B2 PdIn by r²SCAN -> mass per unit volume 10.52 g/cm³, formation energy with respect to competing phases 7 meV/atom, E_coh 3.81 eV atom⁻¹, DOS at EF 0.31 per eV per atom
Cs3Sb2Br9 (#164) by r2SCAN+rVV10 -> mass per unit volume 4.41 g/cm³, formation energy with respect to competing phases -34 meV/atom, E_coh 2.87 eV atom⁻¹
MgGa2SiP4 (I-42m) by r2SCAN+rVV10 -> mass per unit volume 3.21 g/cm³, formation energy with respect to competing phases 18 meV/atom, E_coh 3.86 eV atom⁻¹
Cr2O3 (Pbcn) by r2SCAN+U -> mass per unit volume 5.36 g/cm³, formation energy with respect to competing phases 50 meV/atom [expt.: Cr2O3 (eskolaite, R-3c): density 5.21 g/cm³ (298 K)]
zirconium nickel aluminum nitride (Zr3NiAl2N) (#227) by r²SCAN -> mass per unit volume 6.12 g/cm³, formation energy with respect to competing phases -50 meV/atom, E_coh 5.87 eV atom⁻¹, DOS at EF 0.27 per eV per atom
alpha-NaFeO2 by r2SCAN+U -> mass per unit volume 4.33 g/cm³, formation energy with respect to competing phases -52 meV/atom [expt.: NaFeO2 (phase not stated): density 4.05 g/cm³]
Rh2PdIn3Ge4 (I4/mmm) by r²SCAN -> mass per unit volume 8.54 g/cm³, formation energy with respect to competing phases 32 meV/atom, E_coh 4.12 eV atom⁻¹, DOS at EF 0.23 per eV per atom
PoO2 (Pbca) by r²SCAN -> mass per unit volume 8.83 g/cm³, formation energy with respect to competing phases -141 meV/atom, E_coh 3.71 eV atom⁻¹ [expt.: PoO2 (Fm-3m): density 8.9 g/cm³]
copper titanium tin oxide (Cu2Ti2SnO8) (#12) by r2SCAN+U -> mass per unit volume 5.19 g/cm³, formation energy with respect to competing phases 135 meV/atom
MgIrH2 (P4/mmm) by PBEsol -> mass per unit volume 9.78 g/cm³, formation energy with respect to competing phases 133 meV/atom, DOS at EF 0.15 per eV per atom
BePO2N (Cc) by r²SCAN -> mass per unit volume 2.96 g/cm³, formation energy with respect to competing phases 86 meV/atom, E_coh 5.51 eV atom⁻¹
beryllium scandium aluminum oxide (BeScAlO4) (#62), without spin polarization by r2SCAN+U -> mass per unit volume 3.66 g/cm³
CaLu3CO3 (R3m) by r²SCAN -> mass per unit volume 9.46 g/cm³, formation energy with respect to competing phases 74 meV/atom, E_coh 6.41 eV atom⁻¹, DOS at EF 0.17 per eV per atom
indium oxide (In2O3) (#12), without spin polarization by r²SCAN -> mass per unit volume 6.98 g/cm³, E_coh 4.41 eV atom⁻¹ [expt.: In2O3 (Ia-3): cohesive energy 4.46 eV per atom (heats of formation); In2O3 (cubic, Ia-3): density 7.18 g/cm³ (298 K)]
Si41C39 (P-4) by r²SCAN -> mass per unit volume 3.19 g/cm³, formation energy with respect to competing phases 44 meV/atom, E_coh 6.35 eV atom⁻¹
magnesium indium sulfide (MgIn2S4) (#166) by r2SCAN+rVV10 -> mass per unit volume 4.27 g/cm³, formation energy with respect to competing phases 60 meV/atom, E_coh 3.77 eV atom⁻¹ [expt.: MgIn2S4 (spinel, Fd-3m): density 4.132 g/cm³ (X-ray density)]
molybdenum osmium germanide (Mo6OsGe) (#200) by r²SCAN -> mass per unit volume 11.42 g/cm³, formation energy with respect to competing phases 38 meV/atom, E_coh 5.75 eV atom⁻¹, DOS at EF 0.95 per eV per atom
Ti4SiC3 MAX phase by r²SCAN -> mass per unit volume 4.59 g/cm³, formation energy with respect to competing phases -2 meV/atom, E_coh 6.72 eV atom⁻¹, DOS at EF 0.35 per eV per atom [expt.: density 4.59 g/cm³ (theoretical density from lattice parameters)]
SrOs2RhIrB4 (#3) by r²SCAN -> mass per unit volume 11.57 g/cm³, formation energy with respect to competing phases 74 meV/atom, E_coh 6.54 eV atom⁻¹, DOS at EF 0.15 per eV per atom
InGe2Te4 (#166) by rVV10 -> mass per unit volume 6.02 g/cm³, formation energy with respect to competing phases 31 meV/atom, DOS at EF 0.49 per eV per atom
calcium cobalt oxide (CaCoO3) (#62) by r²SCAN -> mass per unit volume 4.86 g/cm³, formation energy with respect to competing phases 73 meV/atom, E_coh 5.02 eV atom⁻¹
titanium ruthenium germanide (TiRuGe) (#189) by r²SCAN -> mass per unit volume 8.22 g/cm³, formation energy with respect to competing phases 55 meV/atom, E_coh 5.63 eV atom⁻¹, DOS at EF 0.60 per eV per atom
DyInI3Cl (P21/c) by r2SCAN+rVV10 -> mass per unit volume 4.96 g/cm³, formation energy with respect to competing phases 38 meV/atom
Ti3Ru2OsP3 (Pnma) by r2SCAN+rVV10 -> mass per unit volume 8.50 g/cm³, formation energy with respect to competing phases -3 meV/atom, E_coh 6.33 eV atom⁻¹, DOS at EF 0.67 per eV per atom